DFT results

- Fe9Al2Si (P-3m1): PET-OMat-S (machine-learned potential) arithmetic mean of the Voigt and Reuss shear moduli 50.76 GPa, modulus of elasticity (Hill average) 135.8 GPa, C11 260.4 GPa, C12 96.69 GPa, C13 62.67 GPa, C33 293.7 GPa
- Bi1 Th1 (Imma): DFT-PBEsol heat of formation -0.37 eV/atom
- F2 O1 Pu2 S1 (P-4m2), ordering with P-4m2 symmetry, 67% of pairs unlike: DFT-PBEsol a 4.103 Å, c-axis length 5.918 Å, crystallographic density Dx 9.572 g/cm3, nearest-neighbor distance averaged over all atoms 2.499 Å
- Hf1 La2 Sn2 (Immm): hybrid DFT (HSE06) electronic DOS in a window of about ±0.2 eV centered on the Fermi energy 0.519 states/eV per atom, arithmetic mean of the Voigt and Reuss shear moduli 42.55 GPa, modulus of elasticity (Hill average) 105.6 GPa, polycrystalline Poisson's ratio ν (Hill average) 0.241, polycrystalline longitudinal sound velocity 4.038 km/s, polycrystalline shear wave velocity 2.358 km/s
- Nb11 W1 (Immm): PET-MAD-S 1.6 (machine-learned potential) (remark: without LO-TO splitting) highest Γ-point phonon frequency 186 cm⁻¹
- Cl1 I3 Ti1 (P6_3mc): HSE06+D3 calculated bandgap energy 2.89 eV
- Ba3TaO6 (C2/m): DFT (LDA) electronic DOS in a window of about ±0.2 eV centered on the Fermi energy 1.104 states/eV per atom
- YPd5Al2 (I4/mmm), at 20 GPa: DFT-PBEsol electronic DOS in a window of about ±0.2 eV centered on the Fermi energy 0.231 states/eV per atom
- Ge1 Se3 Ti1 (R-3), under an applied pressure of 1.5 GPa: PBEsol+DMFT maximum dynamically screened moment of a d shell in the paramagnetic state 0.410 μ_B, maximum equal-time d-shell moment 1.554 μ_B, mass enhancement factor 1.439
- Cd3 S1 Se3 Sn1 (Cm): DFT (r2SCAN) average volume per atom 23.3 Å³ per atom
- Ca2VO4 (Pbam), spins alternating (010) planes: BLYP calculated bandgap energy 0.48 eV
- C3 P1 Ta4 (R-3m): DFT-PBEsol electronic DOS in a window of about ±0.2 eV centered on the Fermi energy 0.394 states/eV per atom
- Cs1 F6 La1 Pb1 (P321), ordering with P3 symmetry, 40% of pairs unlike: PET-MAD-S 1.6 (machine-learned potential) heat of formation -3.51 eV/atom
- 1T-PtS2, biaxially strained by +2% in the (10-10) plane: rVV10 E_strain 4.758 meV/atom, mean biaxial stress (tension positive) 2.193 GPa
- Se8 V1 Zr3 (R-3m): rVV10 electronic DOS in a window of about ±0.4 eV centered on the Fermi energy 0.402 states/eV per atom, spin polarisation near the Fermi level 65.34 %, arithmetic mean of the Voigt and Reuss shear moduli 12.64 GPa, modulus of elasticity (Hill average) 33.74 GPa, C11 93.94 GPa, C12 24.83 GPa
- Nb2 S1 Se9 Sn3 (P3m1), biaxially strained by +3% in the (0001) plane: rev-vdW-DF2 average volume per atom 24.9 Å³ per atom